DFT results

Calculations on hafnium metal (space group No. 191) with r2SCAN yield a theoretical density of 13.44 g/cm^3, a decomposition energy ΔE_d (compound minus competing phases) of 34 meV/atom, a cohesive energy (E_coh) of 6.33 eV per atom and a Fermi-level density of states of 0.67 per eV per atom. As measured, Hf (P63/mmc) has a cohesive energy of 607 kJ/mol (atomization enthalpy at 298 K). As measured, Hf (hcp, P63/mmc) has a density of 13.1 g/cm³ (293 K).
With r2SCAN, we obtain for InTiNi2 (space group No. 51) a theoretical density of 8.13 g/cm^3, a decomposition energy ΔE_d (compound minus competing phases) of 115 meV/atom, a cohesive energy (E_coh) of 4.37 eV per atom and a Fermi-level density of states of 0.76 per eV per atom.
Calculations on Co14Fe6CsAs6 (space group No. 164) with r2SCAN yield a theoretical density of 7.65 g/cm^3, a decomposition energy ΔE_d (compound minus competing phases) of 174 meV/atom, a cohesive energy (E_coh) of 4.20 eV per atom and a Fermi-level density of states of 0.36 per eV per atom.
Calculations on Ga4InAs5 (space group No. 4) with r2SCAN+rVV10 yield a theoretical density of 5.43 g/cm^3, a decomposition energy ΔE_d (compound minus competing phases) of 17 meV/atom and a cohesive energy (E_coh) of 3.42 eV per atom.
Calculations on Pt6Nb4Ti5B18 (space group No. 164) with r2SCAN yield a theoretical density of 9.68 g/cm^3, a decomposition energy ΔE_d (compound minus competing phases) of 107 meV/atom, a cohesive energy (E_coh) of 6.65 eV per atom and a Fermi-level density of states of 0.31 per eV per atom.
With r2SCAN+U, we obtain for LuFe2O5 (space group P21/c) a theoretical density of 6.96 g/cm^3 and a decomposition energy ΔE_d (compound minus competing phases) of 37 meV/atom.
With r2SCAN, we obtain for AlTi2C (space group No. 166) a theoretical density of 3.88 g/cm^3, a cohesive energy (E_coh) of 5.75 eV per atom and a Fermi-level density of states of 0.561 per eV per atom. Experimentally, AlTi2C (211 MAX phase, P63/mmc) has a density of 4.1 g/cm³.
With r2SCAN, we obtain for Ti3Hf3C2N3 (space group No. 8) a theoretical density of 9.47 g/cm^3, a decomposition energy ΔE_d (compound minus competing phases) of 39 meV/atom, a cohesive energy (E_coh) of 7.20 eV per atom and a Fermi-level density of states of 0.30 per eV per atom.
With r2SCAN, we obtain for ThAu2InAl (space group Pnma) a theoretical density of 11.60 g/cm^3, a decomposition energy ΔE_d (compound minus competing phases) of 64 meV/atom, a cohesive energy (E_coh) of 4.38 eV per atom and a Fermi-level density of states of 0.50 per eV per atom.
Calculations on GaIn4Mg3 (space group No. 139) with r2SCAN yield a theoretical density of 5.54 g/cm^3, a decomposition energy ΔE_d (compound minus competing phases) of 51 meV/atom, a cohesive energy (E_coh) of 2.27 eV per atom and a Fermi-level density of states of 0.40 per eV per atom.
With r2SCAN, we obtain for PbTlTa2Hf4B8 (space group No. 44) a theoretical density of 12.22 g/cm^3, a cohesive energy (E_coh) of 6.76 eV per atom and a Fermi-level density of states of 0.223 per eV per atom.
Calculations on AgTe (space group No. 59) with r2SCAN+D4 yield a theoretical density of 7.56 g/cm^3 and a Fermi-level density of states of 0.385 per eV per atom. When AgTe (empressite, Pnma) is measured, the density is 7.51 g/cm³ (natural massive mineral).
With r2SCAN, we obtain for ThBeN2 (space group No. 33) a theoretical density of 7.32 g/cm^3 and a cohesive energy (E_coh) of 6.31 eV per atom. Experimentally, ThBeN2 (hexagonal) has a density of 9.464 g/cm³ (X-ray density).
With r2SCAN, we obtain for Re5W2CN2 (space group No. 187) a theoretical density of 18.55 g/cm^3, a decomposition energy ΔE_d (compound minus competing phases) of 82 meV/atom, a cohesive energy (E_coh) of 7.22 eV per atom and a Fermi-level density of states of 0.37 per eV per atom.
Calculations on Hf2Sc3B4N3 (space group No. 156) with r2SCAN yield a theoretical density of 7.49 g/cm^3, a decomposition energy ΔE_d (compound minus competing phases) of 47 meV/atom, a cohesive energy (E_coh) of 6.91 eV per atom and a Fermi-level density of states of 0.12 per eV per atom.
With r2SCAN+rVV10, we obtain for rock-salt LaO (space group Fm-3m) a theoretical density of 7.62 g/cm^3, a decomposition energy ΔE_d (compound minus competing phases) of -15 meV/atom, a cohesive energy (E_coh) of 6.67 eV per atom and a Fermi-level density of states of 0.51 per eV per atom.
With r2SCAN+rVV10, we obtain for Cs3ScTe3 (space group C2/m) a theoretical density of 4.03 g/cm^3, a decomposition energy ΔE_d (compound minus competing phases) of -9 meV/atom and a cohesive energy (E_coh) of 3.41 eV per atom.
Calculations on Co3AgO6 (space group No. 63) with r2SCAN yield a theoretical density of 5.14 g/cm^3, a decomposition energy ΔE_d (compound minus competing phases) of 65 meV/atom, a cohesive energy (E_coh) of 4.42 eV per atom and a Fermi-level density of states of 0.53 per eV per atom.
With r2SCAN, we obtain for Rh3Re2W (space group No. 51) a theoretical density of 16.84 g/cm^3, a decomposition energy ΔE_d (compound minus competing phases) of 27 meV/atom, a cohesive energy (E_coh) of 6.76 eV per atom and a Fermi-level density of states of 0.48 per eV per atom.
Calculations on Rh3Ru2 (space group No. 166) with r2SCAN yield a theoretical density of 12.43 g/cm^3, a decomposition energy ΔE_d (compound minus competing phases) of 5 meV/atom, a cohesive energy (E_coh) of 5.78 eV per atom and a Fermi-level density of states of 1.11 per eV per atom.
Calculations on (CH4)8(CS2) (space group No. 5) with r2SCAN+rVV10 yield a theoretical density of 0.78 g/cm^3, a decomposition energy ΔE_d (compound minus competing phases) of 22 meV/atom and a cohesive energy (E_coh) of 3.71 eV per atom.
Calculations on TiAg3 (space group I4/mmm) (no spin) with r2SCAN yield a theoretical density of 9.11 g/cm^3, a cohesive energy (E_coh) of 3.19 eV per atom and a Fermi-level density of states of 0.911 per eV per atom.
With r2SCANh, we obtain for Zn16Si16PN31 (space group No. 1) a theoretical density of 4.87 g/cm^3.
With r2SCAN, we obtain for Pd6Th2B (space group No. 225) a theoretical density of 11.73 g/cm^3, a decomposition energy ΔE_d (compound minus competing phases) of 155 meV/atom, a cohesive energy (E_coh) of 5.45 eV per atom and a Fermi-level density of states of 0.37 per eV per atom.